With r²SCAN+rVV10, we obtain for chromium sulfide chloride (CrSCl) (I4₁md) a theoretical density of 3.38 g/cm3, an energy above the convex hull of competing phases of 20 meV atom⁻¹ and a cohesive energy of the solid of 3.99 eV per atom.
Calculations on L21 Cu₂ZrAl with r²SCAN yield a ΔHf of -0.4 eV per atom.
With r²SCAN+rVV10, averaged at 300 K, we obtain for BeThN2 (I-42d) a ⟨mh*⟩ of 1.03 m0.
Calculations on Cs₃Sn₂Sb₂Br (Fmmm) with r²SCAN yield a volume per atom of 47 Å^3/atom.